DFT results

| compound | space group | case | functional | result |
|---|---|---|---|---|
| La2Pd3Ge | R-3m, #166 | - | PET-OMat-S (machine-learned potential) | elastic constant C44 6.38 GPa; Poisson's ratio (Hill average) 0.423; longitudinal speed of sound in a polycrystal 3.522 km/s; transverse speed of sound in a polycrystal 1.284 km/s; elastic Debye temperature 158.7 K |
| Hf3In | Pm-3n, #223 | under 6 GPa | SG4 | lowest optical phonon at the zone centre (negative if imaginary) 84.96 cm⁻¹ |
| Ti2NbSi3 | P-6m2, #187 | - | MACE-MPA-0 (machine-learned potential) | bulk modulus 122 GPa |
| RhSi2 | Fm-3m | - | PBEsol | bulk modulus 173 GPa |
| ScZr2Ga6 | P6/mmm, #191 | - | PBEsol | elastic constant C33 106.3 GPa; elastic constant C44 79.18 GPa; Poisson's ratio (Hill average) 0.258; longitudinal speed of sound in a polycrystal 5.229 km/s; transverse speed of sound in a polycrystal 2.988 km/s; elastic Debye temperature 381.9 K |
| Ca2MnO3 | Immm | - | PBEsol+DMFT | calculated band gap 0.00 eV |
| Hf2RhPt3 | P4mm, #99 | - | HSE06 | density of states within about 0.2 eV of the Fermi level 0.505 states/eV per atom |
| MnAs2 | Pnnm, #58 | - | PBEsol | density of states within about 0.2 eV of the Fermi level 0.370 states/eV per atom; spin polarisation near the Fermi level -96.69 %; largest spin moment on one atom 1.048 μB |
| Sn4Ge2SeS5 | Cm, #8 | - | PBEsol | density 5.247 g/cm³; mean distance to the nearest neighbour 2.679 Å; lattice constant a 20.80 Å; lattice constant b 3.985 Å; lattice constant c 6.962 Å; β of the conventional cell 109.5 ° |
| NbCoAg | P63/mmc, #194 | - | r2SCAN+SOC | net magnetic moment 0.42 μB/atom |
| Cs2GeCl5I | I4mm | - | AM05 | volume 33.7 Å³/atom |
| m-zirconium dioxide | - | uniaxial [010] strain of -2.4% | PET-OMat-S (machine-learned potential) | energy relative to the unstrained cell 4.426 meV/atom; uniaxial stress, positive in tension -5.081 GPa |